## the reaction SiH2OC(CF3)(CHC(CF3)(O))* → hfac* + SiH2* on Ir(211), hfac: hexafluoroacetylacetonate
rev-vdW-DF2 results
remark: not checked against measurements; a pose with a barely broken bond is lower
reaction energy E$_{rxn}$, non-interacting separate adsorbates: -0.06 eV

## W(110) (clean surface), reaction AlEt3 → AlEt2* + Et* (AlEt3 = triethylaluminium) at a full inhibitor layer of aniline (bound by aniline → C6H6N* + ½ H2; 2.0 per nm²), less one molecule per cell,, 1.48 nm² supercell
r²SCAN+rVV10 results
remark: not checked against measurements
reaction energy with the products still adsorbed, referenced to the separated reactants: -3.14 eV

## a-HfO$_{2}$ with a surface OH coverage of 6.7 per nm², reaction O-[C3H9Si]* + HfCp(NMe2)3 → O-Hf(C5H5)(NMe2)2* + [C3H9Si]NMe2 (HfCp(NMe2)3 = (cyclopentadienyl)tris(dimethylamido)hafnium) at a full inhibitor layer of (dimethylamino)trimethylsilane (bound by SiMe3(NMe2) + H* → SiC3H9* + C2H7N; 2.5 per nm²), 1.19 nm² supercell
rev-vdW-DF2//r²SCAN+rVV10 results
remark: not checked against measurements; one patch of a glass that a learned potential made; other bonds change too
reaction energy with the products still adsorbed, referenced to the separated reactants: 0.61 eV

## breakdown of Co(CO)$_{2}$(NO) already adsorbed on Al/Co-terminated CoAl(110) into Co(CO)(NO)* and CO*
optB88-vdW//rev-vdW-DF2 results
remark: this method puts whole depositions too far uphill
reaction energy E$_{rxn}$, non-interacting separate adsorbates: -0.35 eV

## decomposition of surface-bound Ru(CO)$_{2}$ to surface-bound Ru(CO) and CO on aluminum-terminated RuAl(100)
r²SCAN+rVV10//rev-vdW-DF2 results
remark: this method puts whole depositions too far uphill
reaction energy E$_{rxn}$, non-interacting separate adsorbates: 1.65 eV

## the reaction CO* → C* + O* on Mo(110) precovered with 8.9 C per nm², 1.12 nm² cell
rev-vdW-DF2 results
remark: not checked against measurements; the surface itself rearranges; the layer rearranges into a higher form than its reference, and a lower one may exist; the layer has a lower arrangement that the search missed; may include a further rebuilding of the surface
reaction energy E$_{rxn}$, non-interacting separate adsorbates: -1.65 eV

## Ru(0001) (clean surface), reaction RuO4 → RuO3* + O* at a full inhibitor layer of benzotriazole (bound by benzotriazole → C6H5N3*; 1.9 per nm²), 1.57 nm² supercell
r²SCAN+rVV10 results
remark: not checked against measurements
reaction energy with the products still adsorbed, referenced to the separated reactants: -4.98 eV

## reaction cyclo[C(CCH)CCHCHCH]* → cyclo[C(C)CCHCHCH]* + CH* on Al/Ni-terminated NiAl(110)
rev-vdW-DF2 results
remark: not checked against measurements
reaction energy E$_{rxn}$, non-interacting separate adsorbates: 0.63 eV

## the reaction Al(acac)(CH3)* → Al(acac)* + CH3* on Al-terminated θ-CuAl2(001) precovered with 10.9 O per nm², 1.46 nm² cell, acac: acetylacetonate
r²SCAN+rVV10//rev-vdW-DF2 results
remark: this method puts whole depositions too far uphill; the surface itself rearranges; the layer rearranges into a lower form than its reference; an adsorbed state may be short-lived; the layer has a lower arrangement that the search missed; may include a further rebuilding of the surface
reaction energy E$_{rxn}$, non-interacting separate adsorbates: -0.51 eV

## bare a-InGaZnO$_{4}$, reaction BCl3 → BCl2* + Cl* (dissociative adsorption), 1.16 nm² supercell
HSE06-D3(BJ)//r²SCAN+rVV10 results
remark: not checked against measurements; one patch of a glass that a learned potential made
final-state energy referenced to the separated reactants: -3.21 eV
reaction energy (from the separated reactants to the product, at the best site found): -3.39 eV

## surface reaction OH(ads) → H(ads) + O(ads) on Rh(111)
r²SCAN+rVV10//rev-vdW-DF2 results
remark: not checked against measurements; the slab's lower magnetic state isn't used
reaction energy E$_{rxn}$, non-interacting separate adsorbates: -0.29 eV

## surface reaction SiH$_{2}$F$_{2}$_ads → SiHF$_{2}$_ads + H_ads on NiSi(111), Ni/Si termination
r²SCAN+rVV10//rev-vdW-DF2 results
remark: not checked against measurements
reaction energy E$_{rxn}$, non-interacting separate adsorbates: -1.35 eV

## the reaction Ru(Me-amd)* → Ru* + Me-amd* on Ru/Si-terminated CsCl-type RuSi(110), Me-amd: N,N'-dimethylacetamidinate
rev-vdW-DF2 results
remark: this method puts whole depositions too far uphill
reaction energy E$_{rxn}$, non-interacting separate adsorbates: 0.27 eV

## Al–I scission (Al(CH$_{3}$CH(CH$_{3}$)O)I2* → Al(CH$_{3}$CH(CH$_{3}$)O)I* + I*) on the Al termination of γ-TiAl(110)
r²SCAN+rVV10//rev-vdW-DF2 results
remark: this method puts whole depositions too far uphill; the slab's lower magnetic state isn't used
reaction energy E$_{rxn}$, non-interacting separate adsorbates: 0.19 eV

## surface reaction CH$_{3}$NCH$_{2}$* → CH$_{2}$NCH$_{2}$* + H* on the Ni-terminated δ-Ni$_{2}$Si(100) surface (axes b < a < c)
RPBE//rev-vdW-DF2 results
remark: not checked against measurements
reaction energy E$_{rxn}$, non-interacting separate adsorbates: 0.61 eV

## α-cristobalite SiO$_{2}$(101) with 4.9 single Si-OH groups per nm², reaction O-Hf(MeCp)2(OMe)* → O-HfH(MeCp)2* + H2C=O (β-hydride elimination; following O-H* + Hf(MeCp)2Me(OMe) → O-Hf(MeCp)2(OMe)* + CH4; the grafted Hf is bonded to one O of the surface), 1.63 nm² surface cell
rev-vdW-DF2//r²SCAN+rVV10 results
remark: not checked against measurements
energy change of reaction, final state = separated products: 2.41 eV
ΔE$_{r}$ to the adsorbed product state, prior to desorption: 2.21 eV
desorption energy of the volatile product: 0.20 eV

## Cl loss from HfCl$_{3}$* to give HfCl$_{2}$* and Cl* on the Si-terminated (210) facet of HfSi (axis convention b < c < a)
optB88-vdW//rev-vdW-DF2 results
remark: this method puts whole depositions too far uphill
reaction energy E$_{rxn}$, non-interacting separate adsorbates: 0.57 eV

## reaction Cu(iPr-amd)* → Cu* + iPr-amd* on Cu(111), iPr-amd: N,N'-diisopropylacetamidinate
RPBE//rev-vdW-DF2 results
remark: this method puts whole depositions too far uphill
reaction energy E$_{rxn}$, non-interacting separate adsorbates: 0.36 eV

## cyclo[CCHCHCHCH]* → cyclo[CCCHCHCH]* + H* on Al/Rh-terminated RhAl(110)
rev-vdW-DF2 results
remark: not checked against measurements
reaction energy E$_{rxn}$, non-interacting separate adsorbates: -0.15 eV

## dissociation of adsorbed H$_{2}$ to 2 adsorbed H atoms on the Si termination of IrSi(011) (cell with b < a < c)
optB88-vdW//rev-vdW-DF2 results
remark: not checked against measurements
reaction energy E$_{rxn}$, non-interacting separate adsorbates: -0.51 eV

## loss of one I atom from adsorbed AlBr$_{2}$I to the surface, forming AlBr$_{2}$* and I*, on Al-terminated Al$_{3}$Ti(110)
RPBE//rev-vdW-DF2 results
remark: this method puts whole depositions too far uphill
reaction energy E$_{rxn}$, non-interacting separate adsorbates: -0.09 eV

## the reaction cyclo[CH2CH2CH2CHCH]* → cyclo[CH2CH2CHCHCH]* + H* on Si-terminated Mo5Si3(110)
optB88-vdW//rev-vdW-DF2 results
remark: not checked against measurements
reaction energy E$_{rxn}$, non-interacting separate adsorbates: 0.38 eV

## amorphous Si3N4 with 4.3 NH2 and 4.3 NH per nm², reaction N-H* + MoCl5 → N-MoCl4* + HCl at a full inhibitor layer of 1,2-ethanedithiol (bound by ethanedithiol + NH2* → C2H5S2* + NH3; 3.4 per nm²), less one molecule per cell,, 1.16 nm² cell
optB88-vdW//r²SCAN+rVV10 results
remark: not checked against measurements; its edge-sharing tetrahedra may be unusually reactive; one patch of a glass that a learned potential made; the reference layer relaxed to a lower form; the separated products may be too high; the slab has a lower form
ΔE, separated reactants → separated products: -0.05 eV

## F-covered 4H-SiC(0001) with one adatom bound to each topmost Si, etch step (*C)3SiF + H(g) → Si-H-C, with the radical bridging the two atoms whose bond has parted (H• breaking the Si-C back bond, from the C side), 0.98 nm² surface cell
HSE06-D3(BJ)//r²SCAN+rVV10 results
remark: not checked against measurements; on the hexagonally stacked one of this polytype's two terraces
relative energy of the product (separated reactants = 0): 1.04 eV